Simulation summary

[DFT-PBEsol] hydroxylated α-Al2O3(0001), with 15.3 bridging OH per nm², band of the symmetric C-H stretch of CH3 bonded to Si (3 modes per cell) at the reacting site before the step O-SiMe3* + AlMe3 → O-AlMe2* + SiMe4 (earlier: SiMe3(NMe2) binds at O-H and loses NMe2 as HNMe2), 1.4 nm² cell (remark: not checked against measurements): out-of-plane IR intensity per cell = 1.8 km/mol
[DFT-PBEsol] clean Ir(111) surface, band of the antisymmetric C-H stretch of CH3 bonded to C (2 modes per cell) at the reacting site after the step Ru(EtCp)2 → C14H17Ru* + H* (Ru(EtCp)2 dissociates at a C-H bond of an ethyl's CH3), 1.0 nm² cell (remark: not checked against measurements; the product may have lower forms): out-of-plane IR intensity per cell = 3.8 km/mol
[DFT-PBEsol] α-cristobalite SiO2(101) slab bearing 4.9 single silanols (≡Si-OH) per square nanometer of surface, band of the Hf-O stretch of OH bonded to Hf (mixed with the bend of OH bonded to Hf; the lower in wavenumber of 2 such; one mode per cell) at the reacting site before the step Hf-O-H* + SiMe3(NMe2) → Hf-O-SiMe3* + HNMe2 (earlier: HfCl4 binds at O-H and loses Cl as HCl, then H2O replaces the grafted group's Cl with OH, releasing HCl (three times)), 1.6 nm² cell (remark: not checked against measurements; less sure, as it couples to atoms that were held): out-of-plane IR intensity per cell = 0.7 km/mol
[r²SCAN+rVV10] β-Si3N4(0001) functionalized with NH2 at 6.0/nm² and NH at 6.0/nm², band of the torsion of CH3 bonded to C (mixed with the rock of CH3 bonded to C; skeletal bend at Ru bonded to six C and N; one mode per cell) at the reacting site after the step Ru(dmbd)(CO)3 → Ru(dmbd)(CO)2* + CO (dmbd = 2,3-dimethylbutadiene), 1.5 nm² cell (remark: not checked against measurements; the product may have lower forms): out-of-plane IR intensity per cell = 0.1 km/mol
[DFT-PBEsol] amorphous HfO2 with 6.7 OH/nm², band of the Hf-O stretch of OH bonded to two Hf (one mode per cell) at the reacting site after the step O-H* + MoO2Cl2 → O-MoO2Cl* + HCl, 1.2 nm² cell (remark: not checked against measurements; one small patch, and a learned potential made the glass; the product may have lower forms; less sure, as it couples to atoms that were held; rough, from few k-points): IIR per cell (in-plane, x + y) = 17 km/mol
[DFT-PBEsol] Si(110) covered with hydrogen except at the reacting site, band of the antisymmetric C-H stretch of CH3 bonded to Si (2 modes per cell) at the reacting site after the step Ga(CH3)3(g) → Ga(CH3)2* + CH3* (at two bonded surface atoms (bare Si and bare Si)), 1.3 nm² cell (remark: not checked against measurements; the product may have lower forms): out-of-plane IR intensity per cell = 0.0 km/mol
[rev-vdW-DF2] Ru(0001)-(2×2)-O (hcp hollow, 1/4 ML), band of the wag of CH2 bonded to C and two Ru (mixed with the rock of CH3 bonded to C; one mode per cell) at the reacting site after the step ZnEt2 → ZnEt* + Et*, 1.0 nm² cell (remark: not checked against measurements; the product may have lower forms): out-of-plane IR intensity per cell = 0.0 km/mol
[rev-vdW-DF2] adsorbate-free monoclinic ZrO2(-111), band of the antisymmetric C-H stretch of CH3 bonded to N (the lower in wavenumber of 2 such; one mode per cell) at the reacting site after the step SiMe3(NMe2) → SiMe3* + NMe2*, 1.3 nm² cell (remark: not checked against measurements; the product may have lower forms): out-of-plane IR intensity per cell = 15 km/mol
[rev-vdW-DF2] amorphous InGaZnO4 with 6.9 OH per nm², band of the O-H stretch of OH bonded to Ga (one mode per cell) at the reacting site before the step O-H* + HfCl4 → O-HfCl3* + HCl, 1.2 nm² cell (remark: not checked against measurements; one small patch, and a learned potential made the glass): out-of-plane IR intensity per cell = 3.6 km/mol
[r²SCAN+rVV10] diamond C(111):H surface (one H per top-layer C), band of the C-H stretch of CH bonded to three C (the higher in wavenumber of 2 such; 3 modes per cell) at the reacting site after the step C-H* + Hf(NMe2)4 → C-Hf(NMe2)3* + HNMe2, 0.9 nm² cell (remark: not checked against measurements; the product may have lower forms): out-of-plane IR intensity per cell = 11 km/mol
[DFT-PBEsol] clean Mo(110) surface, band of the in-plane vibration of H bonded to three Mo (mixed with the up-and-down vibration of H bonded to three Mo; 2 modes per cell) at the reacting site after the step OH* → O* + H* (earlier: OH is adsorbed alone), 1.1 nm² cell (remark: not checked against measurements; the product may have lower forms): out-of-plane IR intensity per cell = 0.2 km/mol
[rev-vdW-DF2] clean Rh(111) surface, band of the C-H stretch of CH3 bonded to N (the higher in wavenumber of 2 such; 2 modes per cell) at the reacting site before the step NMe2* + H* → HNMe2 (earlier: HNMe2 dissociates at a bond to H), 1.0 nm² cell (remark: not checked against measurements): out-of-plane IR intensity per cell = 40 km/mol
[r²SCAN+rVV10] NH2/H-terminated GaN(10-10) (one NH2 on each surface Ga, one H on each surface N), band of the bend of NH bonded to three Ga (the lower in wavenumber of 2 such; one mode per cell) at the reacting site before the step N-H* + HfCl4 → N-HfCl3* + HCl, 1.0 nm² cell (remark: not checked against measurements): out-of-plane IR intensity per cell = 0.3 km/mol